Simulation summary

compound; symmetry; method; main component Vzz of the EFG tensor at Hg [×10²¹ V/m²]; EFG asymmetry parameter η at the Hg site
Cs2HgSe2; Pbam; r²SCAN+rVV10; -72.4; 0.02